Calculated properties

The Hf<sub>Si</sub>-C<sub>Si</sub> complex in alpha-quartz silica (charge +1, C1 symmetry, atom: the defect's C, with 3 O as neighbours) was studied in DFT (r2SCAN), where its Einstein frequency along the stiffest axis (all other atoms fixed) equals 1355 1/cm, its Einstein wavenumber along the intermediate principal axis (all other atoms fixed) equals 1262 1/cm and its Einstein wavenumber along the softest principal axis (all other atoms fixed) equals 723 1/cm.
Within HSE06 at r2SCAN's lattice, the Ga<sub>Si</sub>-F<sub>C</sub> complex in 4H-silicon carbide in P6<sub>3</sub>mc (4H polytype, charge +2, C1 symmetry, atom: the defect's F, with 2 Si as neighbours) is found to have an Einstein frequency along the stiffest axis (all other atoms fixed) of 299 1/cm.
The F<sub>i</sub>-Zn<sub>Si</sub> complex in silicon (charge +1, C1 symmetry, atom: the defect's F, with 1 Si and 1 Zn as neighbours) was studied in DFT (r2SCAN) (remark: a nearby empty level may soften the modes too much), where its Einstein frequency along the stiffest axis (all other atoms fixed) equals 630 1/cm, its Einstein wavenumber along the intermediate principal axis (all other atoms fixed) equals 125 1/cm and its Einstein wavenumber along the softest principal axis (all other atoms fixed) equals 100 1/cm.
Within DFT (r2SCAN), the O<sub>i</sub>-O<sub>i</sub> complex in β-silicon nitride (charge -1, C1 symmetry, atom: the defect's O with the longer distance to its nearest Si, with 2 Si as neighbours) is found to have an Einstein frequency along the stiffest axis (all other atoms fixed) of 885 1/cm, an Einstein wavenumber along the intermediate principal axis (all other atoms fixed) of 569 1/cm and an Einstein wavenumber along the softest principal axis (all other atoms fixed) of 430 1/cm.